DFT results

r2SCAN gives CoWMo$_{6}$ intermetallic (space group C2/m) (remark: not the ground state; doubtful: the cell and its end members may not have kept one structure) a mixing enthalpy with respect to Immm WMo$_{3}$ and Immm CoMo$_{3}$ of 7.205 meV per atom.